{"formula": "WSSe", "sg": "Cm", "case": "sheet, 2 layers", "xc": "DFT (LDA)", "remark": "doubtful", "electron affinity [eV]": 4.11}
{"formula": "TiO2", "sg": "Pnma", "case": "(001) surface, 4.5 Å film", "xc": "DFT-PBEsol", "electron affinity [eV]": 4.16, "experiment": "TiO2 (phase not stated): electron affinity 3.9 eV"}
{"formula": "As₄B₂Ga₃Sb (112̄0) surface", "sg": "R3m, no. 160", "case": "3.9 Å thick film", "xc": "AM05", "electron affinity [eV]": 3.77}
{"formula": "ordered BeCd₀.₅Zn₀.₅Te₁.₅Se₀.₅ (010) surface", "sg": "Cm, no. 8", "case": "8.2 Å thick film", "xc": "DFT-r2SCAN", "electron affinity [eV]": 3.21}
{"formula": "GeNNaO (100) surface", "sg": "Pca2₁, no. 29", "case": "14.0 Å thick film", "xc": "DFT-PBE", "electron affinity [eV]": 3.22}
{"formula": "15R-SZn (112̄0) surface", "sg": "R3m, no. 160", "case": "7.7 Å thick film", "xc": "DFT-PBE", "electron affinity [eV]": 3.63, "experiment": "SZn (cubic, F-43m): electron affinity 3.9 eV (298 K)"}
{"formula": "In2GaSe3", "case": "sheet", "xc": "SCAN", "remark": "doubtful", "electron affinity [eV]": 4.38}
{"formula": "ordered Ga₀.₂Al₀.₈P (100) surface", "sg": "Imm2, no. 44", "case": "7.8 Å thick film", "xc": "r2SCAN+rVV10", "electron affinity [eV]": 4.23}
{"formula": "AsGaInN (112̄0) surface", "sg": "R3m, no. 160", "case": "3.6 Å thick film", "xc": "DFT (LDA)", "electron affinity [eV]": 4.11}
{"formula": "ordered GaSe₀.₅S₀.₅", "sg": "R3m, no. 160", "case": "2D sheet, 3L", "xc": "PBE0@PBE", "remark": "doubtful", "electron affinity [eV]": 3.08}
{"formula": "PbGeS2", "case": "sheet", "xc": "DFT-PBE", "electron affinity [eV]": 3.08}
{"formula": "ordered Hg₀.₅Zn₀.₅Te (112̄0) surface", "sg": "R3m, no. 160", "case": "6.7 Å thick film", "xc": "DFT-PBE", "electron affinity [eV]": 3.81}
{"formula": "GeSe₂ (010) surface", "sg": "Fdd2, no. 43", "case": "21.3 Å thick film", "xc": "DFT (LDA)", "electron affinity [eV]": 4.59}
{"formula": "O₄SiTi (100) surface", "sg": "Cmmm, no. 65", "case": "12.5 Å thick film", "xc": "DFT-PBEsol", "electron affinity [eV]": 6.37}
{"formula": "CuPt-ordered GaInAs2", "sg": "R3m", "case": "(11-20) surface, 4.2 Å film", "xc": "DFT-HSE06", "electron affinity [eV]": 3.28}
{"formula": "AlAs₃Ga₂ (112̄0) surface", "sg": "P3m1, no. 156", "case": "10.2 Å thick film", "xc": "DFT-PBE", "electron affinity [eV]": 4.23}